{"formula": "BaPbSn2O6", "sg": "Pmm2", "case": "at 8 GPa", "xc": "PBE", "lattice parameter a [angstrom]": 4.097, "b [angstrom]": 8.176, "length of lattice vector c [angstrom]": 4.099, "D_calc [g/cm^3]": 8.199, "average nearest-neighbor distance [angstrom]": 2.176, "min. Sn–1NN distance [angstrom]": 2.025}
{"formula": "InGaAl2P4", "sg": "Cm", "xc": "PBE", "hole effective mass (harmonic mean over directions) [m₀]": 0.286}
{"formula": "TiTaRu2", "sg": "P4/mmm", "xc": "PBE", "D_calc [g/cm^3]": 11.72, "average nearest-neighbor distance [angstrom]": 2.690, "lattice parameter a [angstrom]": 3.097, "length of lattice vector c [angstrom]": 6.364, "mean distance between the tantalum site and the 14 closest atoms [angstrom]": 2.907}
{"formula": "TaNbMo2Ir4Si4", "sg": "Pm", "case": "-0.8% biaxial strain in the (001) plane", "xc": "PBEsol", "electronic DOS in a window of about ±0.4 eV centered on the Fermi energy [states/eV per atom]": 0.526, "spin polarization ratio near the Fermi energy [%]": 2.02, "largest atomic spin magnetic moment [μB]": 0.293, "energy difference ΔE with respect to the unstrained lattice [meV per atom]": 2.893, "⟨σ∥⟩ (tension positive) [GPa]": -3.809}
{"formula": "TiNbRuAl", "sg": "F-43m", "case": "at 2.5 GPa", "xc": "revTPSS", "calculated band gap [eV]": 0.00}
{"formula": "MgCd2ZnTe4", "sg": "Pm", "case": "at 3 GPa", "xc": "PET-OMat-S (machine-learned potential)", "volume [Å³/atom]": 31.8}
{"formula": "W3Mo2", "sg": "Fmmm", "case": "-1.2% biaxial strain in the (100) plane", "xc": "PBEsol", "volume [Å³/atom]": 15.3}
{"formula": "TiCoNiAl", "sg": "P4mm", "xc": "PET-OMat-S (machine-learned potential)", "lowest optical phonon frequency at Γ (imaginary shown as negative) [cm⁻¹]": 157.3}
{"formula": "MnFeCo6", "sg": "P4/mmm", "xc": "vdW-DF-cx", "remark": "doubtful", "magnetic moment [Bohr magnetons per atom]": 0.88}
{"formula": "face-centered cubic Co", "case": "spins ferromagnetic", "lab value": "Co (close-packed cubic, Fm-3m): saturation moment per atom = 1.7 μB", "xc": "PBEsol", "magnetic moment [Bohr magnetons per atom]": 1.67}
{"formula": "LiRuCd2", "sg": "Fm-3m", "xc": "PBE", "remark": "without LO-TO splitting", "ω_max(Γ) [cm⁻¹]": 317}
{"formula": "W3MoO12", "sg": "Pmm2", "xc": "PBEsol", "remark": "without LO-TO splitting", "ω_max(Γ) [cm⁻¹]": 1027}
{"formula": "TiGe3O8", "sg": "C2/m", "case": "-1% biaxial strain in the (010) plane", "xc": "PBEsol", "calculated lowest direct band-gap energy E_dir [eV]": 1.872}
{"formula": "Ta3VO8", "sg": "P2/m", "xc": "HSEsol", "largest atomic spin magnetic moment [μB]": 2.229}
{"formula": "Ta5VN3", "sg": "Cm", "xc": "r²SCAN", "electronic DOS in a window of about ±0.2 eV centered on the Fermi energy [states/eV per atom]": 0.381}
{"formula": "LiAgIn2Te4", "sg": "I-4", "xc": "PBE+D3", "hole effective mass (harmonic mean over directions) [m₀]": 0.211, "Hill shear modulus [GPa]": 12.79, "VRH-averaged elastic modulus E [GPa]": 34.24, "C11 [GPa]": 44.86, "C12 [GPa]": 29.43}
{"formula": "Co5Ag6Cu", "sg": "P3m1", "xc": "EAM (force field)", "volume [Å³/atom]": 14.4}
{"formula": "GeBi2Ga2Se7", "sg": "P-3m1", "xc": "PBE", "calculated band gap [eV]": 0.00}
{"formula": "NaAl2P", "sg": "P6222", "xc": "PET-OMat-S (machine-learned potential)", "remark": "doubtful: it relaxed to a cell whose proportions differ from the given one's by over 8%", "lowest optical phonon frequency at Γ (imaginary shown as negative) [cm⁻¹]": -101.8}
{"formula": "Ca2MgH4P2O10", "sg": "P-1", "case": "-2% biaxial strain in the (001) plane", "xc": "PBEsol", "energy difference ΔE with respect to the unstrained lattice [meV per atom]": 5.406, "⟨σ∥⟩ (tension positive) [GPa]": -4.204}
{"formula": "SnSb2Se2Te2", "case": "sheet", "xc": "r²SCAN", "remark": "doubtful", "electron affinity (EA) [eV]": 4.29}
{"formula": "Sc5In2N7", "sg": "I4/mmm", "case": "-1.5% biaxial strain in the (001) plane", "xc": "PBEsol", "lattice strain perpendicular to the (001) planes [%]": 1.067}
{"formula": "SnSi2Ge3", "sg": "Imm2", "case": "-0.5% uniaxial strain along [001]", "xc": "GFN1-xTB (tight binding)", "lowest optical phonon frequency at Γ (imaginary shown as negative) [cm⁻¹]": 51.41}
{"formula": "InI", "sg": "Cmcm", "case": "+1.6% uniaxial strain along [010]", "xc": "r²SCAN", "longest center-to-vertex distance in the I coordination polyhedron [angstrom]": 3.467, "mean ε_trans [%]": -0.234}